Calculated properties

We ran r2SCAN meta-GGA on Al5 Nb3 O12 in P3̄c1 and found that its shear modulus of elasticity is 134 GPa and its E-modulus is 328 GPa.

We ran r2SCAN+rVV10 on Rh1 Te1 Tm1 in F4̄3m and found that its shear modulus of elasticity is 53 GPa and its E-modulus is 138 GPa.

When B2 C2 Li1 Na1 in P3̄m1 is calculated with r2SCAN meta-GGA, the shear modulus of elasticity is 129 GPa and the E-modulus is 301 GPa.

When ordered Mg₀.₅Cd₀.₅I₂ in I4̄ is calculated with r2SCAN+rVV10, the shear modulus of elasticity is 6 GPa and the E-modulus is 15 GPa.